a CdAlBiTe(11-20) slab (R3m, rhombohedral) was studied in r2SCAN meta-GGA, where its ionization potential equals 4.95 eV.
the Ir (001)/corundum-structured Al2O3 (01−12) interface was studied in r2SCAN+rVV10, where its interfacial distance equals 2.05 Å.
Within r2SCAN+rVV10 with HSE06 band edges, cubic Ir (110) on top of orthorhombic YAlO3 (001) (remark: this method failed a lab check: a barrier's change between two metals on one substrate) is found to have a Φ_Bn of 4.56 eV and a Φ_Bp of 2.80 eV.
tetragonal Sr4P2O (001) on top of C-type Lu2O3 (100) was studied in r2SCAN+rVV10, where its work of separation (WoS) equals 1.72 J/m², its shortest interatomic distance across the interface equals 2.36 Å and its interfacial dipole equals 1.34 eV.